- Fe3Pd4 [C2/m]: PBEsol net spin moment 1.42 μB/atom
- MgMnO2 [P21/m]: r²SCAN net spin moment 0.00 μB/atom